According to rev-vdW-DF2, the loss of one Cl atom from adsorbed BCl$_2$ to the W(110) surface, leaving BCl* and Cl* has a breaking Cl-B bond distance at the TS of 2.23 Å, a ν‡ (magnitude of the imaginary frequency, fixed slab) of 161 1/cm, a net adsorbate charge at the transition state from Bader analysis of -0.98 e and a ZPVE correction to the forward barrier height of -0.02 eV.